Calculated properties

* aqueous [Cu(C2H3O2)2]⁻, linear, singlet, ligand bound by 2 carboxyl O; ligand, in any protonation state: acetate: B3LYP-D4/C-PCM with 12 explicit outer waters ⟨r(Cu–O_carboxyl)⟩ 1.885 Å, no. of H-bonds donated to outer H₂O 0.00, number of H-bonds accepted by the solute from the outer waters 6